Calculated properties

r²SCAN on HSE06 geometries gives a complex of a Be atom occupying a Si lattice site and an Al atom occupying a Si lattice site in 4H-silicon carbide (space group P63mc, no. 186) (4H polytype, charge -1, spin 1, on the hexagonal site of Si and the hexagonal site of Si, about C1 symmetry, nucleus: C with 3 Si at 1.85 to 1.87 Å and 1 Al at 2.01 Å, 5.46 Å from the atom with the most spin) (remark: the ground state is unsure; in a test radical the isotropic part was over 25% off the all-electron value) a ¹³C Fermi contact term a of 10.5 MHz and a ¹³C anisotropic hyperfine parameter b (A∥ = a + 2b) of 5.78 MHz.